{"compound": "Y4RuCd", "space_group": "F-43m", "method": "DFT (r2SCAN)", "bulk modulus [GPa]": 61}